Simulation summary

r2SCAN run on Ca4Ga2Al in R-3m, rhombohedral, (0001) facet, 16.7 Å film finished: surface formation energy = 0.46 J m⁻²
r2SCAN run on MgLa2Pt3Sn4 in C222, orthorhombic finished: lattice parameter along the a axis = 6.359 angstrom, unit-cell edge length b = 6.364 angstrom, c-axis lattice parameter = 11.47 angstrom
PET-OMat-S (machine-learned potential) run on Sr2Pt4AlSi3 in P-4m2, neutral Al-on-Sr antisite, 30-atom cell, from the pure elements finished: E_form = 2.60 eV
HLE17 run on La2Co2B3C in P1, triclinic (remark: doubtful: the average over energy may be far from the value at the Fermi level itself, and can even change the other way) finished: average DOS within approximately ±0.4 eV of the Fermi level = 0.668 states/eV per atom
HSE06 run on SrIr4Ga2Ge4, thin (001)-oriented layer, about 9 Å thick (on the ordered crystal's own axes), with Si for the outermost Ge finished: calculated band-gap energy = 0.00 eV
r2SCAN+rVV10 run on CoSe in R-3m, rhombohedral finished: lattice parameter along the a axis = 3.678 angstrom, c-axis lattice parameter = 18.52 angstrom, theoretical density = 6.336 g/cc, average nearest-neighbor distance ⟨dNN⟩ = 2.263 angstrom, average interlayer distance d = 6.171 angstrom; vs measured: CoSe (B8, P63/mmc): density = 7.647 g/cm³
HSE12s run on ordered ScSe0.8S0.2 in Immm, orthorhombic, (0 1 0) facet, 8.0 Å film (remark: doubtful: it includes the strain energy of another functional's geometry) finished: surface formation energy = 0.42 J m⁻²
r2SCAN run on PbMn2Br6, tellurium on the bromine site (next to 3 Mn) in a sheet, 1 in 18 finished: ionization potential (IP) = 5.82 eV